DFT-PBEsol predicts that Ca$_2$Cl$_2$O$_2$Pd (space group I4/mmm) has a mean atomic volume of 16.7 Å³/atom.

PET-MAD-S 1.6 (machine-learned potential) predicts that Cd$_4$PbS$_5$ (space group I4/mmm) has a mean atomic volume of 21.5 Å³/atom.